Computed values

crystal	space group	case	theory	remark	result
GaAl₄AsSb₄	#44	at 4 GPa	DFT (PBEsol)	-	hole mass (harmonic mean over directions) 0.180 m_e
C₁₈H₁₀Cl₂	#2	at 6 GPa	r2SCAN+rVV10	-	hole mass (harmonic mean over directions) 1.663 m_e
SrPtCl6	R-3m	on the lattice of SrPtBr6	optB88-vdW	doubtful	hole mass (harmonic mean over directions) 4.129 m_e
CsMnBr₃ (cesium manganese tribromide)	#194	+2% biaxial strain in the (0001) plane	DFT (r2SCAN)	not the ground state; doubtful	hole mass (harmonic mean over directions) 1.334 m_e
Y2ScBiS6	C2/m	on the lattice of Y2LuScS6	AK13	-	hole mass (harmonic mean over directions) 0.863 m_e
MgCdZn₄S₆	#156	-	WC	-	hole mass (harmonic mean over directions) 0.594 m_e
Kr (krypton)	#225	+3% biaxial strain in the (111) plane	mBEEF	doubtful	hole mass (harmonic mean over directions) 3.011 m_e
TlInCl₆	#5	-3.6% biaxial strain in the (001) plane, other dimensions held	PBEsol+D3(BJ)	doubtful	hole mass (harmonic mean over directions) 2.044 m_e
cinnabar (mercuric sulfide)	-	-	HSE06+D3	-	hole mass (harmonic mean over directions) 1.199 m_e
LaSH	#187	-	DFT-LDA	-	hole mass (harmonic mean over directions) 0.397 m_e; shear modulus (Hill average) 56.88 GPa; Young's modulus (Hill average) 141.5 GPa; elastic constant C11 179.2 GPa; elastic constant C12 66.07 GPa
Ruddlesden-Popper Ba₂ZrO₄	-	+4.5% shear strain between [001] and [100]	hybrid DFT (HSE06)	doubtful	hole mass (harmonic mean over directions) 1.513 m_e
Mo3S4Se2	Cm	+3% biaxial strain in the (001) plane, other dimensions held	rev-vdW-DF2	-	hole mass (harmonic mean over directions) 0.809 m_e; energy relative to the unstrained cell 14.74 meV/atom; mean in-plane stress, positive in tension 4.149 GPa
Ag2AlGaSe4	I-4	-	DFT (r2SCAN)	-	hole mass (harmonic mean over directions) 0.382 m_e
AlSiO₃	#162	+0.5% biaxial strain in the (0001) plane	GLLB-SC	-	hole mass (harmonic mean over directions) 0.934 m_e
Cd2HfZrN4	P2/m	on the lattice of Mg2HfZrN4	TASK	doubtful	hole mass (harmonic mean over directions) 0.561 m_e
Cs₂Cu₂HfSe₄	#1	-	DFT (PBEsol)	doubtful	hole mass (harmonic mean over directions) 0.810 m_e
NaCu₂VTe₄	#111	-	SCAN	-	hole mass (harmonic mean over directions) 0.460 m_e
Ag₂InGaO₄	#164	-	TASK	doubtful	hole mass (harmonic mean over directions) 1.246 m_e
Bi2Si3O9	P63/m	+1.5% biaxial strain in the (10-10) plane, other dimensions held	DFT (r2SCAN)	-	hole mass (harmonic mean over directions) 2.318 m_e; energy relative to the unstrained cell 2.062 meV/atom; mean in-plane stress, positive in tension 1.979 GPa
Mg₂PbS₃	#164	-	MN15-L	-	hole mass (harmonic mean over directions) 0.468 m_e
SrSnTeO₆	#149	-	DFT (PBEsol)	-	hole mass (harmonic mean over directions) 4.057 m_e; shear modulus (Hill average) 45.52 GPa; Young's modulus (Hill average) 117.7 GPa; elastic constant C11 214.9 GPa; elastic constant C12 104.0 GPa
Al₂Se₅	#12	at 3 GPa	DFT-LDA	-	hole mass (harmonic mean over directions) 0.733 m_e
ScGaNb₂O₈	#2	+3% biaxial strain in the (010) plane	DFT (PBEsol)	-	hole mass (harmonic mean over directions) 1.969 m_e; energy relative to the unstrained cell 19.25 meV/atom; mean in-plane stress, positive in tension 9.443 GPa
In3Ga4P6As	Cm	-	DFT (PBEsol)	-	hole mass (harmonic mean over directions) 0.155 m_e
C6HF2N3O6	C2	at 1.5 GPa	PBEsol+D3(BJ)	-	hole mass (harmonic mean over directions) 3.917 m_e
Zn₄SeTe₂S	#8	-0.8% uniaxial strain along [001]	GLLB-SC	-	hole mass (harmonic mean over directions) 0.335 m_e
As2S2Se	R-3m	-	DFT (r2SCAN)	-	hole mass (harmonic mean over directions) 0.548 m_e
YGeTaO₆	#149	-1% biaxial strain in the (0001) plane	DFT (r2SCAN)	doubtful	hole mass (harmonic mean over directions) 2.280 m_e
HfGe2SiO8	Pmmn	-	AM05	-	hole mass (harmonic mean over directions) 1.528 m_e
ordered Cs₀.₅Na₀.₅Br	#129	+1.5% biaxial strain in the (001) plane	optB88-vdW	doubtful	hole mass (harmonic mean over directions) 1.425 m_e
MgNbRuAl	#216	-	DFT-LDA	doubtful	hole mass (harmonic mean over directions) 0.353 m_e
C₂P₂O₆Te₂	#15	at 6 GPa	HLE17	-	hole mass (harmonic mean over directions) 0.514 m_e